Crystal & Symmetry & Case & Functional & Remark & Surface energy σ [J m⁻²] \\
\hline
monoclinic ordered CdSnSb$_{0.5}$P$_{1.5}$ & C2, monoclinic & (2 0 -1)-oriented surface & r2SCAN+rVV10 & may be polar & 0.8 \\
monoclinic PtSi$_2$P$_2$ & C2/c, monoclinic & (1 3 1)-oriented surface & r²SCAN & - & 1.0 \\
Cs2HfF6 & P-3m1 & (01-12) surface & r²SCAN & - & 0.2 \\
cubic BaPbTiNbO$_6$ & F-43m, cubic & (1 0 0)-oriented surface & r²SCAN & - & 1.0 \\
monoclinic CoAl(BO$_3$)$_2$ & P2/c, monoclinic & (2 0 -1)-oriented surface, non-spin-polarized & r²SCAN & may be polar & 1.9 \\
monoclinic PtSiS$_3$ & C2/m, monoclinic & (4 0 1)-oriented surface & r2SCAN+rVV10 & - & 0.2 \\
orthorhombic nitryl fluoride & Aea2, orthorhombic & (1 2 0)-oriented surface & r2SCAN+rVV10 & - & 0.0 \\
rhombohedral ordered ScTe$_{0.5}$Se$_{0.5}$ & R3m, rhombohedral & (01-15)-oriented surface & r²SCAN & - & 0.6 \\